## Ca2SbPO6 (space group Fm-3m), at 8 GPa
MACE-MPA-0 (machine-learned potential) results
volume: 11.8 Å³ per atom